Computed values

- α-cristobalite SiO2(101) slab terminated by 2.4 Me3SiO and 2.4 OH groups per nm² of surface, C atom (in a molecule with no bond to the surface; bonded to 2 C and N) of intact adsorbed aniline, coverage 0.61 × 10¹⁴ cm⁻²: r2SCAN+rVV10 (remark: one of several forms of this termination) d_min(C–C) 1.39 angstrom, C-C bond length (max) 1.40 angstrom, d_C-N 1.41 angstrom, Δz above the uppermost heavy atom of the adsorbate-free surface -0.4 angstrom
- HfO2 (amorphous, 6.7 surface OH per nm²), C atom (bonded to 2 C and S) of intact adsorbed PhSH, coverage 0.84 × 10¹⁴ cm⁻²: r2SCAN+rVV10 (remark: one small patch, and a learned potential made the glass) d_min(C–C) 1.39 angstrom, C-C bond length (max) 1.40 angstrom, d_C-S 1.77 angstrom, Δz above the uppermost heavy atom of the adsorbate-free surface -0.1 angstrom